First-principles data

Task: estimate the MACE-MPA-0 (machine-learned potential) result for CrFeB8 in P2/m (-1.2% biaxial strain in the (001) plane).
Answer: cell volume per atom 7.2 Å^3/atom

Task: estimate the MACE-MPA-0 (machine-learned potential) result for ordered In0.5Al0.5Sb in Cm.
Answer: cell volume per atom 26.4 Å^3/atom

Task: estimate the PW91 result for CoNiSi4 in R-3m (-1.5% axial strain in the [0001] direction).
Answer: cell volume per atom 13.1 Å^3/atom

Task: estimate the DFT-PBE result for BaZrAu4Al4 in P4mm (at 4 GPa).
Answer: cell volume per atom 19.9 Å^3/atom

Q: What does PET-OMat-S (machine-learned potential) give for Sr2PbMgNb2O9 in P-3m1 (under 15 GPa)?
A: The cell volume per atom is 12.3 Å^3/atom.

Q: What does DFT-PBE give for CaPbTe2 in P4/mmm?
A: The cell volume per atom is 34.2 Å^3/atom.

Q: What does r²SCAN+D3(BJ) give for HfCl3 in P63/mcm?
A: The cell volume per atom is 25.6 Å^3/atom.

Task: estimate the rev-vdW-DF2 result for TiHf3Se2Te6 in P3m1.
Answer: cell volume per atom 28.2 Å^3/atom